Calculated properties

interstitial O at the (10 9̄ 1̄ 7)/(5 1̄1 6 7) asymmetric grain boundary (22°) of hcp Ru, site ranked 40 of 136 from the most stable by a learned potential, 0.84 solute atoms per nm²; r²SCAN; d_min(O-Ru) 2.00 Å; Q_Bader of solute O -1.01 e; Voronoi volume of the oxygen solute atom 10.9 Å3
adsorbate-free Si(100) with p(2×2) dimer buckling, SiH3Cl adsorbed, 1.18 nm² cell; r²SCAN+rVV10; minimum Cl(molecule)–Si(surface) distance 2.62 Å
B3 aluminum arsenide, As_{Al}, charge 0; r²SCAN (remark: such values missed their lab check, which had only other elements); initial-state Al 2p core-level shift (CLS) in binding energy vs. pristine bulk, mean over 4 atoms 4.0 Å from the defect centre 0.01 eV; initial-state Al 2p core-level shift (CLS) in binding energy vs. pristine bulk, mean over 7 atoms 4.1 Å from the defect centre 0.00 eV
CH₃CH(CH₃)NC(CH₃)NC(CH₂)CH₂* dissociation to CH₃C(CH₃)NC(CH₃)NC(CH₂)CH₂* + H* at the (111) surface of copper; harmonic transition-state theory on optB88-vdW//rev-vdW-DF2 (remark: the same calculation in rev-vdW-DF2 missed its lab check on barriers); log10 of the forward rate constant in s⁻¹ at 200 °C 1.4; log10 of the forward rate constant in s⁻¹ at 300 °C 3.5; log10 of the forward rate constant in s⁻¹ at 400 °C 4.9; log10 of the reverse rate constant in s⁻¹ at 300 °C, per site at unit coverages 6.9